DFT results

Formula; System; Method; Remark; Result
polar orthorhombic (Pca21) ZrO2 with Sm on 6.25% of the cation sites and compensating vacancies on 1.56% of the O sites; stress-free, one quasi-random Zr30Sm2O63 cell; r2SCAN+rVV10; -; "cell volume divided by the number of cation sites 34.40 Å3; average anion off-centring along the polar direction, relative to the fluorite sites 0.272 angstrom"
gas-phase ion-pair formation e⁻ + iPr-amd → (CH3)2CHNC(CH3)NC(CH3)2⁺ + H⁻ + e⁻; parent molecule: the neutral radical of the N,N'-diisopropylacetamidinato ligand; B2GP-PLYP-D3(BJ)//ωB97X-D3(BJ); not checked against measurements; thermochemical reaction threshold ΔE(0 K) 8.49 eV